DFT results

With DFT (PBEsol), we obtain for Li2CuSn (space group F-43m) a DOS within ~0.4 eV of E$_{F}$ of 0.256 states/eV per atom.